crystal  system  functional  remark  harmonic wavenumber (intensity-weighted mean) [cm-1]
α-cristobalite SiO2(101) slab bearing 4.9 single silanols (≡Si-OH) per square nanometer of surface  band of the rock of CH2 bonded to C and N (mixed with the rock of CH3 bonded to C; the 3rd highest in wavenumber of 3 such; 3 modes per cell) at the reacting site after the step O-H* + Hf(NEt2)4 → O-Hf(NEt2)3* + HNEt2, 1.6 nm² cell  PBEsol  such values missed their lab check in r2SCAN+rVV10; the product may have lower forms  750